N at the [1-100](11-24) STGB in hcp Ru (tilt axis [1-100], boundary plane (11-24)) (1 solute atom per 0.65 nm²) was studied in r²SCAN (remark: not checked against measurements; the host has moments that may be an artifact), where its segregation energy to the free surface from an interstitial site in bulk ruthenium, solute left where cleavage leaves it (negative if bound) equals -2.73 eV.